Simulation summary

r²SCAN predicts that a neutral C vacancy in Sc2CS [R-3m] (28-atom cell, from the pure elements) has a formation energy of 1.53 eV.

LDA predicts that a neutral missing Si atom (V_Si) (site 3 of 4) in orthorhombic Si2CGe [Pmc21] (32-atom supercell, referenced to the pure elements) (remark: doubtful: it includes the strain energy of another functional's geometry) has a formation energy of 1.45 eV.

r2SCAN+D3(BJ)-ATM predicts that a neutral Po vacancy in La2PoH4 [R-3m] (49-atom cell, from the pure elements) has a formation energy of 3.51 eV.

LDA predicts that a neutral Mo vacancy (site 2 of 2) in TiMo2Se2Te4 [P3m1] (36-atom cell, from the pure elements) (remark: doubtful: it includes the strain energy of another functional's geometry) has a formation energy of 2.90 eV.